Simulation summary

Task: estimate the r2SCAN meta-GGA result for Zr3TiTa16N24 (space group C2/m).
Answer: E_form -1.4 eV atom⁻¹

Q: What does r2SCAN meta-GGA give for LiAgSb (space group F-43m)?
A: The atomic volume is 22 A^3/atom.

Task: estimate the r2SCAN+rVV10 result for PdPt3In4 (space group R3).
Answer: atomic volume 18 A^3/atom

Q: What does HSE06 hybrid DFT give for BaB2C8 (space group Amm2)?
A: The atomic volume is 13 A^3/atom.

Q: What does HSE06 hybrid DFT give for In2SnS (space group I-42d)?
A: The E_form is -0.3 eV atom⁻¹.

Q: What does a learned potential, harmonic, on a structure that the potential relaxed and DFT didn't give for Sm4Ni2HfTiO12 (space group P21/m)?
A: The MLIP-predicted lowest ω_opt(Γ) (< 0 if imaginary) is 58 cm^-1, the highest Γ-point phonon frequency without LO-TO splitting (machine-learning potential) is 772 cm^-1, the lowest cell-doubling zone-boundary phonon frequency (MLIP, imaginary modes shown as negative) is 40 cm^-1, the largest imaginary phonon frequency from a machine-learning potential (given as negative, 0 if none) is 0 cm^-1, the MLIP maximum phonon frequency is 773 cm^-1 and the ⟨ω_ph⟩ (ML potential) is 320 cm^-1.

Q: What does HSE06 hybrid DFT give for Si3F10 (space group Pm)?
A: The E_form is -3.1 eV atom⁻¹.

Task: estimate the r2SCAN meta-GGA result for a (110) slab of Li2CuSb (space group F-43m).
Answer: VBM depth below vacuum 3.4 eV

Task: estimate the r2SCAN+rVV10 result for Ga2Se5 (space group Pnn2).
Answer: atomic volume 26 A^3/atom

Q: What does HSE06 hybrid DFT give for LiGaO2 (space group P212121)?
A: The calculated direct band gap is 5.06 eV.
In experiments on LiGaO2 (Pna21), the band gap is 5.2 eV.

Task: estimate the DD-r2SCANH with spin-orbit coupling result for LaBiO4 (space group C2/c).
Answer: calculated band gap E_g 2.8 eV

Q: What does r2SCAN meta-GGA give for ScB12 (space group I-42m)?
A: The E_form is -0.2 eV atom⁻¹.

Task: estimate the r2SCAN+D4 result for a (101) slab of TiSe5 (space group P21/m).
Answer: surface energy 0.2 J m⁻²

Q: What does strained cells' stresses (r2SCAN+rVV10) give for YCo4Sn3Sb9 (space group R3) (temperature: 300, bands: hse06, carriers: electrons, doping: 19)?
A: The longitudinal modulus C_L as entered in AMSET is 164 GPa.

Task: estimate the r2SCAN meta-GGA result for La2PdPtO5 (space group P2/m).
Answer: E_form -2.4 eV atom⁻¹

Q: What does r2SCAN meta-GGA give for ZnGaAlGeN4 (space group I-4)?
A: The shear modulus is 112 GPa and the Young's modulus E is 283 GPa.

Task: estimate the r2SCAN+rVV10 result for Cs3RbPb2Ge2 (space group C2).
Answer: calculated direct band gap 1.21 eV

Task: estimate the harmonic phonons in HSE06 (as a correction to r2SCAN's) result for GeO2 (space group Pbcn) (element: Ge).
Answer: rms vibrational amplitude of germanium along a single axis at 0 K with the HSE06 hybrid functional 0.0314 Å and rms vibrational amplitude of germanium along a single axis at 298 K with the HSE06 hybrid functional 0.049 Å

Q: What does r2SCAN+U give for Mn2HF3 (space group P2/m)?
A: The shear modulus is 29 GPa and the Young's modulus E is 78 GPa.

Task: estimate the DFT (PBEsol) result for Ta5VRe4 (space group P4/mmm).
Answer: ρ_calc 17.86 g cm⁻³, E_compound − E_competing phases 36 meV atom⁻¹ and density of states at the Fermi energy 0.29 per eV per atom

Q: What does r2SCAN+U give for NiCr2GeO6 (space group R3)?
A: The atomic volume is 10 A^3/atom.

Q: What does Boltzmann equation in PBEsol give for rutile SnO2 (space group P42/mnm) (temperature: 300, grain: 20)?
A: The average phonon thermal conductivity at room temperature from Boltzmann transport with the PBEsol functional is 38.25 W/mK, the smallest eigenvalue of κ_lat (PBEsol, phonon BTE, T = 300 K) is 32.47 W/mK, the lattice thermal conductivity anisotropy κ_max/κ_min at room temperature (PBEsol, BTE) is 1.53, the phonon ⟨Γ/ω⟩ at room temperature (PBEsol, BTE) is 0.76 %, the ratio of off-diagonal to total phonon thermal conductivity at room temperature in a PBEsol BTE calculation is 0.43 % and the PBEsol mean LTC in 20 nm grains at room temperature from Boltzmann transport theory is 10.94 W/mK.
In the lab, it shows a thermal conductivity of 30.3 W/(m K) (ceramic, 311 K, 98% SnO2, bulk density 6.62 g/cm3).

Q: What does r2SCAN+U give for YCr(BO3)2 (space group R-3)?
A: The shear modulus is 78 GPa and the Young's modulus E is 205 GPa.

Task: estimate the r2SCAN+rVV10 result for ZrSeS (space group P3m1).
Answer: E_form -1.7 eV atom⁻¹